Simulation summary

formula  space group  system  theory  remark  result
Ni₂GeSi  P2₁/m  (010)-oriented surface, 3.4 Å slab  PBE  doubtful  density of states within about 0.2 eV of the Fermi level 0.319 states/eV per atom
W₃Mo₂  -  (100) film, ~13 Å thick ({211} of the parent cubic lattice), outermost W replaced by Nb  WC  -  calculated band gap 0.00 eV